Calculated properties

crystal, symmetry, case, method, longest Mg–X distance (X = first-shell neighbor) [Å], ΔV/V0 [%]
monoclinic KMgCuSe₂, "P2/c, no. 13", at a pressure of 4 GPa, r2SCAN, 2.557, -13.38